First-principles data

| Crystal | Case | Theory | Remark | Segregation energy from an interstitial site in bulk Cu (negative if bound) (most stable site) [eV] |
|---|---|---|---|---|
| C impurity at a Σ19 [1-10](331) symmetric tilt GB in fcc Cu | solute coverage of one atom per 1.11 nm² | RPBE | the same calculation in r2SCAN missed its lab check | -0.63 |